Simulation summary

crystal & symmetry & case & theory & atomic volume [Å3/atom] \\
\hline
K2Ag2TiS4 & P2 & C222 order with 50% unlike pairs & MACE-MPA-0 (machine-learned potential) & 25 \\